First-principles data

formula; symmetry; case; theory; remark; result
4H-SiC; P63mc; C-site S, 4H polytype, hexagonal (h) C site, charge +2, no free-carrier scattering, 1e20 defects/cm³, averaged over directions; r2SCAN + T-matrix and Boltzmann transport; "this method missed its lab check on dopants that give free carriers; the defect's scattering is probably a little low"; lattice thermal conductivity at 300 K (with only the defect's force-constant change) 331 W/(m K)
gaseous Zn(SiH3)Cl; -; -; PBE0-D3(BJ); -; "dipole moment 2.15 D; HOMO energy -8.33 eV; theoretical HOMO-LUMO gap 7.22 eV; zero-point energy 67.2 kJ/mol; standard entropy at 298 K 309 J/(mol K); harmonic wavenumber of the strongest infrared band 853 cm-1"